{"formula": "low-density amorphous InGaZnO4 (5.24 g/cm³)", "case": "In atom (bonded to 5 O at 2.07 to 2.21 Å), defect-free, quenched sample 1", "xc": "LAK on r²SCAN geometries", "remark": "such values missed their lab check, which had only other elements; a learned potential made the glass", "¹¹⁵In quadrupolar coupling constant C_Q [MHz]": 273}